First-principles data

With r²SCAN, we obtain for a neutral N interstitial in Co3Cu2 [Cm] (30-atom cell) (remark: doubtful) a net spin moment of the cell of 32.1 μB.

With r²SCAN, we obtain for NaLi2Au3C6 [R32] a volume of 17.9 Å³/atom.

Calculations on Ni substituting for Pd in HfZr2Pd [P4/mmm] (1 in 8) with SOGGA (remark: doubtful: it includes the strain energy of another functional's geometry) yield a substitution energy of 0.75 eV.

Calculations on a substitutional sulfur impurity at the selenium site (site 8 of 8) in Pb5Zn5Se8Te2 [P1] (1 in 16) with HSE (remark: doubtful: it includes the strain energy of another functional's geometry) yield a substitution energy of 0.08 eV.

Calculations on ordered Ta0.8Nb0.2Mo [P4/mmm] with r²SCAN yield a lattice constant a of 3.217 Å, a lattice constant c of 16.09 Å, a density of 12.93 g/cm³, a mean distance to the nearest neighbour of 2.785 Å and a shortest distance between two atoms of 2.784 Å.

With r²SCAN, we obtain for Ta substituting for Sc (site 1 of 5) in Sc12TiAl3 [P4/mmm] (1 in 24) a density of states within about 0.4 eV of the Fermi level of 1.245 states/eV per atom.

Calculations on the neutral nitrogen self-interstitial in ordered In0.75Ga0.25N [P-4m2] (32-atom cell) with HSE (remark: doubtful: the moment doesn't fit the electron count, so bands are partly filled on this k-mesh) yield a computed widest gap near the Fermi level of 0.503 eV, a computed gap between filled and empty levels of 0.000 eV, a net spin moment of the cell of 1.25 μB and a largest spin moment on one atom of 0.322 μB.

Calculations on a (101) slab of La2Ta2O5Se2 [I4/mmm] (4.0 Å film) with GGA-PBEsol yield a computed band gap of 0.00 eV.

With HSE, we obtain for a neutral vacant gallium site (next to 2 As and 2 Sb) in In2Ga2AsSb3 [Amm2] (32-atom cell) a computed widest gap near the Fermi level of 0.422 eV and a computed gap between filled and empty levels of 0.000 eV.

Calculations on a neutral Cr vacancy (next to 8 Cr) in WCr3 [P4/mmm] (32-atom cell, W-rich) with r2SCAN+rVV10 (remark: doubtful: it includes the strain energy of another functional's geometry) yield a defect formation energy of 3.68 eV.

With r²SCAN, we obtain for a (100) slab of ScCo2BSi [I4mm] (5.4 Å film) a surface energy of 2.66 J/m2.

Calculations on La2FeAlC [P4/mmm] with HSE (remark: doubtful) yield an elastic constant C44 of 43.21 GPa, a Poisson's ratio (Hill average) of 0.257, a longitudinal speed of sound in a polycrystal of 4.807 km/s, a transverse speed of sound in a polycrystal of 2.750 km/s and an elastic Debye temperature of 321.0 K.

With r²SCAN, we obtain for Ti3MnCo4 [Im-3m] a volume of 12.9 Å³/atom.

Calculations on the (001) surface of CoNi2Se4 [C2/m] (10.6 Å film) with PET-MAD-S 1.6 (machine-learned potential) yield a surface energy of 0.99 J/m2.

With HSEsol, we obtain for BaNi2Ge [R-3m] a density of states within about 0.4 eV of the Fermi level of 0.514 states/eV per atom.

With r²SCAN, we obtain for a substitutional nitrogen impurity at the sulfur site (site 1 of 6) in TaMoS3Te [Pm] (1 in 12) (remark: doubtful: it includes the strain energy of another functional's geometry) a substitution energy of 1.97 eV.

With r2SCAN+D4, we obtain for Se substituting for Te (site 2 of 4) in CdHg2Te3 [Pmm2] (1 in 12) a substitution energy of -0.07 eV.

With GGA-PBEsol, we obtain for neutral antisite aluminum on the phosphorus sublattice (site 3 of 4) in In5AlP6 [Pmm2] (24-atom cell) (remark: doubtful) a net spin moment of the cell of 0.207 μB and a largest spin moment on one atom of 0.013 μB.

With r²SCAN, we obtain for Pb substituting for Al in Co2Cu2Al [R-3m] (1 in 7) (remark: doubtful: the cells may be in different spin or electronic states, so their differences needn't come from the stated change) a density of states within about 0.4 eV of the Fermi level of 0.657 states/eV per atom and a net spin moment of the cell of 20.25 μB.

Calculations on a substitutional iron impurity at the nickel site in Ni2Cu4Al9 [P-3m1] (1 in 6) with PET-OMat-S (machine-learned potential) yield a substitution energy of 0.63 eV.

Calculations on a substitutional aluminum impurity at the platinum site in BaPt [P63/mmc] (25% Al) with rSCAN (remark: doubtful) yield a net spin moment of the cell of 0.223 μB and a largest spin moment on one atom of 0.022 μB.

Calculations on YLuSc2In2O [Cmcm] with GGA-PBEsol (remark: doubtful: it relaxed to a cell whose proportions differ from the given one's by over 8%) yield an energy of formation of -1.24 eV/atom.

With r2SCAN+rVV10, we obtain for LiCrBr4 [P2/m] a lattice constant a of 6.066 Å, a lattice constant b of 3.693 Å, a lattice constant c of 6.513 Å, a density of 4.308 g/cm³, a mean distance to the nearest neighbour of 2.534 Å and a β of the conventional cell of 90.02 °.

With r²SCAN, we obtain for a neutral Si vacancy (5-fold site) in YIrPtSi2 [P4/nmm] (40-atom cell, from the pure elements) a defect formation energy of 3.99 eV.

Calculations on BaSrPt2Al12 [I4/mmm] with OFR2 yield a computed band gap of 0.00 eV.

With r2SCAN+SOC, we obtain for a (100) slab of PdAuAgIn [I-4m2] (10.4 Å film) (remark: doubtful: it includes the strain energy of another functional's geometry) a surface energy of 1.04 J/m2.

Calculations on a substitutional selenium impurity at the sulfur site (next to 3 Co and 1 S) in Co3CuS8 [R-3] (1 in 16) with PBEsol+DMFT yield a largest lasting moment of a d shell in the paramagnet of 0.589 μB and a largest instantaneous moment of a d shell of 1.468 μB.

With HSE12, we obtain for a (110) slab of PbS2 (lead(IV) sulfide) [Pa-3] (9.7 Å film) an electron affinity of 2.89 eV.

Calculations on Nb3ReSe8 [Cm] with r2SCAN+D3(BJ) yield a computed band gap of 0.00 eV.

With PET-OMat-S (machine-learned potential), we obtain for ZrPd5In4 [P4/mmm] an elastic constant C44 of 34.34 GPa and a Poisson's ratio (Hill average) of 0.382.

Calculations on a (100) slab of RbLi2F3 [I4/mmm] (5.8 Å film) with GW (G0W0 from r2SCAN) (remark: doubtful) yield a computed band gap of 9.77 eV.

With HSE06+D3(BJ), we obtain for NbPtS2Se2 [Cm] a computed band gap of 0.00 eV.